DFT results

Q: What does HISS give for Ni1 Rh1 Y1 (P-6m2)?
A: The theoretical E_g is 0.00 eV.

Task: estimate the DFT-HSE06 result for In3Te2 (C2/m).
Answer: theoretical E_g 0.00 eV

Q: What does DFT-r2SCAN give for SrV2O6 (C2/m) (+0.8% biaxial strain in the (010) plane)?
A: The theoretical E_g is 2.91 eV.

Task: estimate the TM result for GeGaAsSe (P3m1).
Answer: theoretical E_g 0.66 eV